Simulation summary

At the RPBE level, a 2D sheet of LaNdBr4 shows a net magnetic moment μ of 0.72 Bohr magnetons per atom.